## rhombohedral CdPtH₆ (space group #166)
HSE06@PBE results
calculated band gap: 3.69 eV

## langasite-type Ba₃Ga₃Si₂NbO₁₄
HSE06@PBE results
calculated band gap: 5.55 eV